Simulation summary

We ran optB88-vdW//rev-vdW-DF2 on the reaction (CH3)2NNH2* → N(CH3)2* + NH2* on Rh(111) precovered with 1.9 acac per nm² (1.57 nm² cell, acac: acetylacetonate) (remark: the same calculation in rev-vdW-DF2 missed its lab check on clean surfaces' barriers; the clean surface's cell may differ in width) and found that its transition-state energy relative to that on the clean surface, both referenced to the gas phase is 0.09 eV.
When the reaction Ru(CH2CHCHCH2)(PhEt)* → Ru(cyclo[C(CH2CH2)CHCHCHCHCH])(CH2CHCHCH2)* + H* on Ru(10-15) precovered with 5.9 CO per nm² (1.69 nm² cell, PhEt: ethylbenzene) is calculated with r2SCAN+rVV10//rev-vdW-DF2 (remark: the same calculation in rev-vdW-DF2 missed its lab check on clean surfaces' barriers), the transition-state energy relative to that on the clean surface, both referenced to the gas phase is 0.91 eV.
When H2O* + Cl* → HCl* + OH* on Mo(110) (5.3 Cl/nm² precoverage) (lateral cell area: 1.12 nm²) is calculated with optB88-vdW//rev-vdW-DF2 (remark: the same calculation in rev-vdW-DF2 missed its lab check on clean surfaces' barriers; the saddle has no imaginary mode on a rigid slab; the layer rearranges into a higher form than its reference, and a lower one may exist; the clean surface's value is doubtful), the transition-state energy relative to that on the clean surface, both referenced to the gas phase is 0.29 eV.